Simulation summary

Compound; Space group; Case; Functional; Result
2H-WSe2; P63/mmc; vacancy of Se next to interstitial H, 2H polytype, at the measured lattice, charge +1, C3v symmetry, local vibrational mode: the highest of 2; r2SCAN; "share of the mode's kinetic energy (on the defect's H) 1; angle of the motion from the c axis (for the defect's H) 1 degrees"
m-hafnium oxide; -; complex formed by a C-on-O substitution and a Nb-on-Hf substitution, charge -1, at a 4-fold site of O, C1 symmetry, local vibrational mode: the only one, mainly a stretch of Nb-C; r2SCAN; "share of the mode's kinetic energy (on the defect's C) 0.82; share of the mode's kinetic energy (on a Nb 1.92 Å from the defect's C) 0.04"
diamond cubic silicon; -; complex formed by a C substitutional and an interstitial N atom, charge 0, C1 symmetry, local vibrational mode: the 5th highest of 5; r2SCAN; "share of the mode's kinetic energy (on the defect's C) 0.76; share of the mode's kinetic energy (on a Si 2.00 Å from the defect's C) 0.12; share of the mode's kinetic energy (on a Si 2.02 Å from the defect's C) 0.03; share of the mode's kinetic energy (on a Si 1.98 Å from the defect's C) 0.02; angle of the motion from a ⟨111⟩ direction (for the defect's C) 11 degrees"
4H-silicon carbide; P6_3mc; complex formed by a Cl-on-C substitution and a P-on-C substitution, 4H polytype, charge -1, C1 symmetry, local vibrational mode: the 2nd highest of 2, in a phonon gap; r2SCAN; "share of the mode's kinetic energy (on the defect's P) 0.45; share of the mode's kinetic energy (on a Si 2.12 Å from the defect's P, the higher in share of 2 such) 0.22; share of the mode's kinetic energy (on a Si 2.12 Å from the defect's P, the lower in share of 2 such) 0.21; angle of the motion from the c axis (for the defect's P) 88 degrees"